Computed values

According to optB88-vdW//rev-vdW-DF2, the reaction Si(CH3)(N(CH3)2)* → N(CH3)2* + SiCH3* on W(110) (remark: not checked against measurements) has a ΔrE for separately adsorbed species of -0.49 eV.